compound  case  functional  remark  Cl 2p3/2 core-level binding energy (CLBE, from the surface's pre-adsorption vacuum level, aligned to one measured peak) [eV]
pristine monoclinic HfO$_2$(-111)  Cl atom (bonded to Mo, and to Hf of the surface; Cl-Mo 2.60 Å, Cl-surface Hf 2.65 Å) of intact adsorbed MoOCl4, surface concentration Γ = 0.76 nm⁻²  PBEsol ΔSCF on r2SCAN+rVV10 geometries  its lab check passed, but had no case like this  203.79